DFT results

| Compound | Space group | Method | Bulk modulus [GPa] |
|---|---|---|---|
| CoTe₂O₅ | #60 | r²SCAN+U | 69 |
| CaSc₄Au₅ | #123 | r2SCAN | 99 |
| CdSeO₃ | #62 | r2SCAN | 84 |
| ScMgNi₄ | #216 | r2SCAN | 150 |
| LaPtF₇ | #14 | r2SCAN | 41 |
| Hg₂GeSiAs₄ | #82 | r²SCAN+rVV10 | 67 |
| CaPtSi | #198 | r2SCAN | 92 |
| ZrHg₃ | #221 | r2SCAN | 95 |
| MgPdTeO₆ | #163 | r2SCAN | 132 |
| CoMnO3 | R-3 | r²SCAN+U | 194 |
| Ca₂Pd₄Zn₅ | #69 | r2SCAN | 86 |
| Ag₃Sc₃ZrSe₈ | #166 | r2SCAN | 58 |